DFT results

At the PBEsol+DMFT level, Hg3Ni4Si (P4/mmm) (at 9 GPa) shows a calculated band-gap energy of 0.00 eV.
At the LAK level, MgHgZn2Te4 (Amm2) shows a hole conductivity effective mass (directional harmonic mean) of 0.191 m₀.
At the vdW-DF-cx level, MgWCo4Ga2 (P4/mmm) shows a DOS within ~0.2 eV of EF of 0.540 states/eV per atom, a spin polarization around the Fermi energy of 61.53 % and a maximum local spin moment of 0.573 μB.
At the HSE level, ordered Mo0.5W0.5N (P-6m2) shows a DOS within ~0.4 eV of EF of 0.437 states/eV per atom.
At the TM level, SnSiC4N8 (P-43m) shows a formation enthalpy of 0.12 eV/atom.
At the MS-PBEl level, Cu7Cd (Fm-3m) (+1.5% uniaxial strain along [001], other dimensions held) shows a calculated band-gap energy of 0.00 eV.
At the WC level, TaCu (Pm-3m) (remark: doubtful) shows a mean Fermi speed of 3.455 10⁵ m/s.
According to r²SCAN+D3(BJ), Mo3Se4Te2 (P3m1) has a formation enthalpy of -0.57 eV/atom.
According to GGA-PBEsol, K2CdCl4 (C2/m) (remark: doubtful) has a hole conductivity effective mass (directional harmonic mean) of 1.377 m₀.
According to rSCAN, Ba2AgCuTe2F2 (P-4m2) has an effective mass of electrons of 0.33 m₀.
At the GGA-PBEsol level, ordered Mg1.5Zn0.5Au (Cmmm) (-1% uniaxial strain parallel to [010]) (remark: doubtful: the k-mesh, or the interpolation on it, may be too coarse) shows a DOS within ~0.2 eV of EF of 0.259 states/eV per atom.
According to r²SCAN, MnTi2Se4 (C2/m) (all spins aligned parallel) has a maximum local spin moment of 3.921 μB.
According to SOGGA, Ti3Co13 (P-6m2) has a DOS within ~0.4 eV of EF of 1.137 states/eV per atom, a spin polarization around the Fermi energy of -40.08 % and a maximum local spin moment of 1.603 μB.
According to r²SCAN, FeIr6Cu (P4/mmm) (remark: doubtful) has an atomic orbital magnetic moment (most magnetic element) of 0.105 μB.
According to GGA-PBEsol, Sr2Mn2CP2 (C2/m) has a volume per atom of 17.2 Å³ per atom.
According to r²SCAN, TiCuNiGa (F-43m) has a formation enthalpy of -0.44 eV/atom.
At the GGA-PBEsol level, AgCd2InSe4 (I-42m) shows a K0 of 53 GPa.
According to HSE, Zr3Pt (Cmcm) has a volume per atom of 21.3 Å³ per atom.
At the r²SCAN level, Au3Pd7 (C2/m) shows a K0 of 175 GPa.
At the PET-OMat-S (machine-learned potential) level, CaCd2AsSb (P3m1) (lattice parameters set to CaMg2AsSb values) shows a Hill-averaged shear modulus GH of 23.36 GPa, an E_VRH of 60.35 GPa, an elastic stiffness coefficient c11 of 87.53 GPa, an elastic stiffness coefficient c12 of 36.90 GPa, an elastic stiffness coefficient c13 of 29.12 GPa and an elastic stiffness coefficient c33 of 72.82 GPa.
At the GGA-PBEsol level, Ga6O (R-3m) shows a volume per atom of 20.4 Å³ per atom.
At the r²SCAN+SOC level, Ti6NbAl5 (Cmmm) (+1.6% biaxial strain in the (010) plane) shows a DOS within ~0.4 eV of EF of 0.802 states/eV per atom.
At the HSE level, Ti4RuNiAl6 (Imm2) shows a DOS within ~0.4 eV of EF of 0.475 states/eV per atom.
According to LDA, C15 ZrCo2 (Fd-3m) (+1.5% biaxial strain in the (001) plane) has a lowest zone-centre optic mode frequency (negative when imaginary) of 97.89 cm⁻¹.